interstitial N atom in the vicinity of the SiO2/Si3N4 interface, 1.7 Å into the amorphous SiO2 from interface 1, bonded to 3 Si at charge +1, bonded to 2 Si at charge -3
functional: DFT (r2SCAN)
remark: one site in one model; shallow levels aren't counted; includes a wider rearrangement of the stack; the defect moves or rebonds away from this site; its depth differs with its charge
stable charge with the Fermi level at the VBM of amorphous Si3N4: 0.00 e
stable charge with the Fermi level at the CBM of amorphous Si3N4: -3 e